{"compound": "GeF2", "space_group": "P2_12_12_1", "method": "GW (G0W0@r2SCAN)", "computed band gap [eV]": 6.9}
{"compound": "strontium indium selenide SrIn2Se4", "space_group": "Cccm", "method": "r2SCAN + SOC", "valence-band spin splitting [meV]": 0.00, "valence-band spin-splitting coefficient α [eV Å]": 0.00, "spin splitting ΔCB [meV]": 0.00, "conduction-band spin-splitting coefficient α [eV Å]": 0.00}
{"compound": "SrRhIrSn2 intermetallic", "space_group": "P4/nmm", "method": "r2SCAN", "400–700 nm absorption cross section per volume of a sphere in water in the small-particle limit [μm²/μm³]": 26, "700–1350 nm absorption cross section per volume of a sphere in water in the small-particle limit [μm²/μm³]": 5.4}
{"compound": "ZrH2S", "space_group": "R3m", "method": "r2SCAN", "S quadrupolar coupling constant CQ (absolute value) [MHz]": 4.21, "highest nuclear quadrupole resonance frequency of sulfur [MHz]": 2.10}